We ran GGA-PBEsol on polar orthorhombic (Pca21) HfO2 with Sc on 3.12% of the cation sites and Nb on 3.12% of the cation sites (zero stress, one Hf30ScNbO64 SQS supercell, best unconstrained minimum-energy path found for switching 32 f.u.) (remark: not checked against measurements) and found that its switching barrier is 56.6 meV per formula unit.
When polar orthorhombic (Pca21) Hf0.5Zr0.5O2 with Gd on 12.5% of the cation sites and Nb on 12.5% of the cation sites (0 GPa, one Hf12Zr12Gd4Nb4O64 quasirandom supercell, spatially uniform +P to −P switching, tetragonal pathway) is calculated with LDA (remark: not checked against measurements), the switching barrier is 30.5 meV per formula unit, the energy of the reversed state relative to the start, with the dopants left in place is -4.9 meV per formula unit and the spontaneous polarization (half the charge switched along c) is 55.8 μC/cm².
We ran HSE06 on r²SCAN+rVV10 geometries on wurtzite-structure GaN containing 4.17 at.% calcium and 4.17 at.% zirconium relative to total cations (fully relaxed, one Ga44Ca2Zr2N48 SQS, uniform switching through the layered hexagonal (P6_3/mmc) structure) (remark: not checked against measurements) and found that its switching barrier is 413.0 meV per formula unit.
When polar orthorhombic (Pca21) ZrO2 with Sc on 6.25% of the cation sites and compensating vacancies on 1.56% of the O sites (biaxially strained (-2%) (001) film, single Zr30Sc2O63 SQS, coherent polarization reversal, O-crossing path through Pbcm (cation planes traversed)) is calculated with HSE06 on r²SCAN+rVV10 geometries (remark: not checked against measurements; the band's highest image may be no saddle), the switching barrier is 146.2 meV per formula unit.